Relaxed structures from a DFT study of Ba on In's site in InAl3P4 (P-43m)

They can include metastable forms and reference structures, such as a clean host or a free molecule. Learned potentials proposed many of the starting structures, and made any amorphous part.

A periodic cell (Al18BaIn5P24, charge +1), relaxed in DD-RSH-CAM with forces of up to 0.11 eV/Å left:
48
Lattice="-5.5794 -5.5794 5.5794 -5.5794 5.5794 5.5794 -5.5794 0 -11.1589" pbc="T T T"
Al -8.213 -0.017 -8.382
P -9.63 -1.403 -7.096
P -6.85 1.422 -7.09
Al -8.259 2.614 -5.688
Al -8.332 -2.693 -5.56
In -5.455 0.024 -5.564
P -12.441 -1.393 -4.275
P -9.707 1.543 -4.157
P -6.992 -1.342 -4.134
P -9.598 -3.914 -4.025
Al -11.074 -2.672 -2.787
Al -8.374 0.076 -2.817
Al -2.829 0.171 -2.76
Al -11.259 2.827 -2.836
Al -5.609 -2.678 -2.748
P -12.699 1.432 -1.489
P -7.072 1.579 -1.472
P -9.734 4.146 -1.545
P -7.035 -4.051 -1.433
P -9.687 -1.318 -1.422
P -4.118 -1.324 -1.397
Ba -16.086 -0.246 -0.41
Al -8.361 -2.687 -0.007
In -11.185 0.091 0.01
In -5.71 0.069 -0.038
Al -8.476 2.857 -0.041
P -12.725 -1.392 1.346
P -9.713 -3.991 1.447
P -7.207 4.253 1.389
P -7.044 -1.352 1.507
P -9.757 1.555 1.481
P -3.891 1.79 1.712
Al -11.233 -2.695 2.719
Al -6.004 2.759 2.678
Al -5.608 -2.721 2.826
Al -8.481 0.045 2.791
Al -13.961 0.106 2.786
P -3.841 3.38 3.304
P -7.039 -4.049 4.13
P -9.785 -1.417 4.105
P -7.189 1.456 4.172
In -5.468 0.109 5.447
Al -8.289 -2.657 5.482
In -11.19 0.051 5.578
Al -8.43 2.862 5.656
P -7.01 4.166 6.947
P -9.763 1.473 7.064
Al -8.248 -0.009 8.102

A periodic cell (Al18BaIn5P24, net moment 1 μB), relaxed in DD-RSH-CAM:
48
Lattice="-5.5794 -5.5794 5.5794 -5.5794 5.5794 5.5794 -5.5794 0 -11.1589" pbc="T T T"
P -7.029 1.388 -7.062
Al -8.316 -2.668 -5.574
In -5.525 0.017 -5.592
Al -8.354 2.684 -5.602
P -7 -1.379 -4.108
P -9.757 1.462 -4.119
P -9.394 -3.713 -3.72
Al -5.593 -2.775 -2.779
Al -8.408 0.026 -2.786
Al -2.799 0.03 -2.782
Al -11.266 2.776 -2.794
Al -5.629 2.799 -2.802
Al -11.233 -2.686 -2.699
P -4.115 -1.477 -1.483
P -7.067 1.465 -1.467
P -9.738 4.091 -1.482
P -7.012 -4.098 -1.389
P -9.734 -1.385 -1.393
P -12.683 1.419 -1.415
In -5.596 -0.033 -0.072
Al -8.392 -2.759 0.023
Ba -16.123 0.033 0.03
Al -8.402 2.784 -0.011
In -11.192 0.034 0.061
P -12.696 -1.446 1.44
P -7.051 -1.419 1.437
P -4.145 1.397 1.377
P -7.087 4.121 1.44
P -9.72 -4.093 1.461
P -9.724 1.477 1.478
Al -2.809 -0.05 2.729
Al -5.663 2.681 2.675
Al -5.653 -2.792 2.783
Al -8.402 -0.006 2.788
Al -13.907 0.009 2.901
P -3.884 3.753 3.756
P -7.076 -4.112 4.095
P -9.751 -1.452 4.104
P -4.143 -1.468 4.101
P -7.078 1.442 4.117
Al -8.397 -2.818 5.519
In -5.573 0.007 5.53
In -11.16 -0.022 5.612
Al -8.391 2.784 5.594
P -7.023 -1.466 6.959
P -9.737 1.45 7.049
P -7.08 4.08 7.023
Al -8.34 -0.021 8.271

A periodic cell (Al18BaIn5P24, charge -1), relaxed in DD-RSH-CAM:
48
Lattice="-5.5794 -5.5794 5.5794 -5.5794 5.5794 5.5794 -5.5794 0 -11.1589" pbc="T T T"
P -7.01 1.409 -7.083
Ba -11.159 -5.452 -5.567
In -5.543 0.003 -5.638
Al -8.339 2.732 -5.618
Al -8.312 -2.743 -5.55
P -6.968 -1.4 -4.129
P -9.7 1.452 -4.129
P -12.771 3.912 -3.964
P -9.447 -3.882 -3.871
Al -2.833 0.017 -2.85
Al -5.573 -2.78 -2.781
Al -13.916 -0.056 -2.803
Al -8.367 0.003 -2.803
Al -11.184 2.724 -2.753
Al -11.13 -2.74 -2.746
P -4.09 -1.476 -1.47
P -7.039 1.47 -1.486
P -9.685 4.091 -1.479
P -7.002 -4.107 -1.409
P -9.707 -1.391 -1.41
P -12.625 1.403 -1.402
In -5.563 0.007 -0.081
Al -8.365 -2.761 -0.004
Al -8.367 2.779 -0.005
In -11.164 0.005 0.068
P -9.73 -4.106 1.399
P -7.023 -1.388 1.396
P -4.106 1.407 1.395
P -12.642 -1.474 1.457
P -9.695 1.47 1.476
P -7.048 4.094 1.464
Al -5.603 -2.741 2.733
Al -5.552 2.729 2.744
Al -11.164 -2.781 2.769
Al -2.821 -0.058 2.794
Al -13.899 0.017 2.839
Al -8.365 0.003 2.79
P -7.275 -3.892 3.865
P -3.975 3.924 3.962
P -4.148 -1.474 4.149
P -9.759 -1.405 4.114
P -7.033 1.452 4.118
Al -8.417 -2.746 5.536
In -11.186 -0.001 5.621
In -5.577 0.001 5.573
Al -8.398 2.728 5.606
P -7.007 -1.474 6.998
P -9.726 1.406 7.069

A periodic cell (Al18BaIn5P24, net moment 1 μB), relaxed in DD-RSH-CAM with forces of up to 0.19 eV/Å left:
48
Lattice="-5.5794 -5.5794 5.5794 -5.5794 5.5794 5.5794 -5.5794 0 -11.1589" pbc="T T T"
Al -8.346 -0.083 -8.342
P -9.612 4.005 -7.074
P -9.698 -1.49 -6.982
P -7.014 1.415 -7.049
In -11.138 -0.005 -5.563
In -5.555 -0.029 -5.629
Al -8.344 2.745 -5.584
Al -8.309 -2.81 -5.52
P -12.57 -1.49 -4.134
P -6.974 -1.436 -4.113
P -9.674 1.43 -4.109
P -9.55 -4.041 -3.968
P -12.655 3.962 -3.992
Al -2.874 -0.058 -2.898
Al -8.35 -0.018 -2.79
Al -5.586 2.789 -2.801
Al -11.107 -2.8 -2.748
Al -13.904 -0.075 -2.748
Al -11.134 2.723 -2.742
P -7.026 1.459 -1.472
P -7.012 -4.119 -1.429
P -4.071 -1.494 -1.435
P -9.702 -1.419 -1.426
P -12.593 1.405 -1.406
P -9.657 4.081 -1.446
In -5.544 0.015 -0.069
Al -8.357 -2.768 -0.025
Al -8.347 2.765 0.016
In -11.15 -0.014 0.064
P -9.723 -4.101 1.399
P -7.025 -1.395 1.404
P -4.082 1.39 1.435
P -12.62 -1.484 1.471
P -9.686 1.461 1.481
P -7.001 4.081 1.478
Al -5.517 -2.692 2.685
Al -13.912 -0.015 2.825
Al -8.349 0.022 2.799
Al -5.51 2.74 2.802
Al -11.139 2.784 2.808
P -7.469 -3.692 3.658
P -9.75 -1.4 4.107
P -7.008 1.444 4.135
Ba -5.836 -5.282 5.389
Al -8.467 -2.69 5.607
In -11.186 0.018 5.618
Al -8.336 2.733 5.639
P -9.689 1.389 7.075

A periodic cell (Al18BaIn5P24, charge +1, net moment 2 μB), relaxed in DD-RSH-CAM with forces of up to 0.11 eV/Å left:
48
Lattice="-5.5794 -5.5794 5.5794 -5.5794 5.5794 5.5794 -5.5794 0 -11.1589" pbc="T T T"
P -9.711 -1.501 -7.024
P -7.036 1.384 -7.042
Ba -10.99 -5.085 -5.731
Al -8.244 -2.709 -5.593
In -5.54 -0.015 -5.617
Al -8.371 2.719 -5.591
P -6.975 -1.413 -4.094
P -9.713 1.428 -4.117
P -12.594 4.095 -4.14
P -9.34 -3.796 -3.722
Al -2.88 -0.104 -2.869
Al -13.92 -0.096 -2.812
Al -8.383 0 -2.787
Al -11.198 2.762 -2.812
Al -5.609 2.774 -2.794
Al -11.214 -2.733 -2.675
P -12.638 1.407 -1.452
P -7.051 1.446 -1.467
P -9.711 4.057 -1.451
P -7.026 -4.125 -1.419
P -4.118 -1.514 -1.438
P -9.709 -1.42 -1.407
In -5.573 -0.007 -0.071
Al -8.382 -2.792 0.006
In -11.176 0.015 0.045
Al -8.372 2.752 0.008
P -9.727 -4.124 1.439
P -12.629 -1.49 1.435
P -7.059 -1.407 1.407
P -4.132 1.379 1.436
P -9.707 1.446 1.474
P -7.028 4.079 1.454
Al -5.561 -2.71 2.671
Al -2.773 -0.081 2.758
Al -8.383 0 2.804
Al -5.576 2.715 2.776
Al -11.151 2.766 2.803
Al -13.874 -0.103 2.887
P -7.425 -3.804 3.759
P -4.02 3.941 4.009
P -9.77 -1.427 4.111
P -7.045 1.426 4.129
Al -8.497 -2.736 5.618
In -11.177 0.003 5.623
In -5.559 -0.002 5.556
Al -8.338 2.764 5.619
P -6.993 -1.502 6.98
P -9.692 1.414 7.067

A periodic cell (Al18BaIn5P24, charge +1), relaxed in DD-RSH-CAM with forces of up to 0.11 eV/Å left:
48
Lattice="-5.5794 -5.5794 5.5794 -5.5794 5.5794 5.5794 -5.5794 0 -11.1589" pbc="T T T"
P -7.065 1.394 -7.055
P -9.718 -1.52 -7.01
Ba -11.124 -4.899 -5.612
Al -8.233 -2.738 -5.595
In -5.559 -0.009 -5.633
Al -8.404 2.757 -5.616
P -12.577 4.091 -4.155
P -6.976 -1.425 -4.097
P -9.708 1.435 -4.13
P -9.3 -3.826 -3.706
Al -2.887 -0.12 -2.901
Al -13.945 -0.119 -2.781
Al -8.377 0.006 -2.806
Al -11.191 2.76 -2.821
Al -5.604 2.765 -2.802
Al -11.199 -2.752 -2.682
P -12.62 1.393 -1.466
P -7.046 1.441 -1.469
P -9.711 4.055 -1.452
P -7.009 -4.126 -1.414
P -4.111 -1.514 -1.444
P -9.688 -1.431 -1.43
In -5.561 -0.001 -0.061
Al -8.371 -2.794 0.001
In -11.171 0 0.037
Al -8.371 2.747 0.004
P -9.732 -4.123 1.416
P -12.624 -1.504 1.433
P -7.051 -1.415 1.415
P -7.021 4.062 1.447
P -9.702 1.439 1.468
P -4.12 1.383 1.457
Al -5.546 -2.734 2.66
Al -2.773 -0.116 2.756
Al -8.369 0.005 2.804
Al -5.548 2.749 2.806
Al -11.144 2.762 2.801
Al -13.851 -0.12 2.898
P -7.436 -3.828 3.705
P -9.754 -1.439 4.095
P -7.034 1.435 4.122
P -4.138 4.071 4.125
Al -8.489 -2.757 5.598
In -11.164 -0.01 5.624
In -5.57 -0.005 5.564
Al -8.325 2.765 5.613
P -7.002 -1.519 6.986
P -9.67 1.399 7.053

A periodic cell (Al18BaIn5P24, charge +2, atomic moments summing to 0.5 μB), relaxed in r2SCAN:
48
Lattice="-5.5794 -5.5794 5.5794 -5.5794 5.5794 5.5794 -5.5794 0 -11.1589" pbc="T T T"
Al -8.248 -0.064 -8.352
P -6.863 1.338 -7.037
In -11.064 0.055 -5.668
Al -8.281 -2.694 -5.615
Al -8.271 2.551 -5.647
In -5.449 -0.034 -5.515
P -12.454 -1.449 -4.245
P -7.004 -1.405 -4.086
P -9.722 1.485 -4.124
P -9.404 -3.816 -3.816
Al -8.392 0.03 -2.781
Al -11.278 2.77 -2.818
Al -5.647 2.809 -2.803
Al -5.601 -2.752 -2.717
Al -11.155 -2.699 -2.709
Al -2.816 0.097 -2.699
P -12.697 1.354 -1.464
P -9.76 4.063 -1.488
P -7.043 -4.108 -1.39
P -9.689 -1.389 -1.388
P -4.124 -1.401 -1.366
P -7.081 1.511 -1.428
Ba -15.975 -0.208 -0.208
In -5.75 -0.052 -0.037
In -11.187 0.029 0.049
Al -8.474 2.786 0.013
Al -8.379 -2.76 0.052
P -12.71 -1.469 1.381
P -7.213 4.195 1.433
P -9.715 -4.07 1.508
P -9.761 1.477 1.516
P -7.062 -1.423 1.556
P -3.935 1.783 1.806
Al -6.018 2.721 2.748
Al -8.485 -0.018 2.846
Al -5.636 -2.808 2.869
Al -13.908 -0.055 2.891
P -3.857 3.377 3.407
P -4.088 -1.454 4.089
P -7.026 -4.139 4.213
P -9.788 -1.483 4.154
P -7.197 1.397 4.221
Al -8.31 -2.736 5.536
In -11.192 -0.026 5.628
Al -8.436 2.802 5.696
P -7.026 4.128 6.981
P -9.777 1.418 7.099
Al -8.279 -0.078 8.139

A periodic cell (Al18BaIn5P24, atomic moments summing to 0.5 μB), relaxed in r2SCAN:
48
Lattice="-5.5794 -5.5794 5.5794 -5.5794 5.5794 5.5794 -5.5794 0 -11.1589" pbc="T T T"
P -7.019 1.399 -7.048
In -5.527 0.022 -5.582
Al -8.339 2.687 -5.583
Al -8.322 -2.667 -5.549
P -6.999 -1.365 -4.099
P -9.754 1.47 -4.11
P -9.433 -3.741 -3.75
Al -5.598 -2.767 -2.77
Al -8.405 0.036 -2.771
Al -2.804 0.046 -2.775
Al -11.257 2.785 -2.776
Al -5.624 2.813 -2.791
Al -11.215 -2.683 -2.692
P -4.117 -1.464 -1.475
P -7.063 1.479 -1.456
P -9.733 4.108 -1.471
P -7.011 -4.092 -1.377
P -9.737 -1.37 -1.379
P -12.68 1.428 -1.401
In -5.596 -0.023 -0.064
Al -8.39 -2.748 0.031
Ba -16.162 -0.002 -0.01
Al -8.402 2.796 0
In -11.19 0.045 0.073
P -7.05 -1.404 1.448
P -4.144 1.403 1.387
P -9.725 -4.083 1.464
P -12.692 -1.432 1.454
P -9.723 1.489 1.487
P -7.086 4.134 1.453
Al -2.807 -0.036 2.749
Al -5.66 2.69 2.681
Al -5.645 -2.773 2.792
Al -8.404 0.007 2.8
Al -13.916 0.034 2.901
P -3.845 3.734 3.737
P -7.092 -4.077 4.09
P -4.139 -1.456 4.119
P -9.753 -1.436 4.122
P -7.074 1.456 4.128
Al -8.398 -2.8 5.535
In -5.569 0.018 5.54
In -11.164 -0.009 5.623
Al -8.394 2.795 5.606
P -7.012 -1.455 6.971
P -9.737 1.455 7.058
P -7.095 4.075 7.056
Al -8.323 -0.005 8.272

A periodic cell (Al18BaIn5P24, atomic moments summing to 0.5 μB), relaxed in r2SCAN:
48
Lattice="-5.5794 -5.5794 5.5794 -5.5794 5.5794 5.5794 -5.5794 0 -11.1589" pbc="T T T"
P -7.066 1.41 -7.068
P -9.733 -1.512 -6.997
Al -8.262 -2.744 -5.56
In -5.571 0.006 -5.647
Al -8.403 2.766 -5.615
Ba -11.152 -4.996 -5.546
P -6.971 -1.404 -4.111
P -9.712 1.438 -4.129
P -12.641 4.04 -4.095
P -9.329 -3.833 -3.727
Al -2.877 -0.063 -2.889
Al -13.948 -0.096 -2.776
Al -8.373 0.008 -2.799
Al -11.193 2.75 -2.798
Al -5.59 2.779 -2.815
Al -11.165 -2.739 -2.685
P -7.045 1.466 -1.478
P -9.707 4.073 -1.46
P -6.997 -4.117 -1.393
P -4.111 -1.487 -1.448
P -9.705 -1.395 -1.404
P -12.624 1.4 -1.437
In -5.568 0.017 -0.065
Al -8.37 -2.776 0.002
Al -8.375 2.763 0.004
In -11.175 0.014 0.063
P -9.745 -4.122 1.387
P -12.636 -1.488 1.446
P -7.035 -1.394 1.404
P -4.121 1.408 1.436
P -9.701 1.456 1.482
P -7.036 4.08 1.451
Al -5.588 -2.745 2.692
Al -2.806 -0.099 2.771
Al -8.367 0.003 2.802
Al -11.151 2.784 2.81
Al -5.559 2.756 2.795
Al -13.863 -0.066 2.891
P -7.391 -3.862 3.75
P -9.771 -1.412 4.107
P -7.033 1.436 4.129
P -4.119 4.054 4.095
Al -8.474 -2.751 5.55
In -11.169 0.004 5.635
In -5.583 -0.009 5.58
Al -8.352 2.758 5.609
P -7.013 -1.515 6.998
P -9.689 1.411 7.065
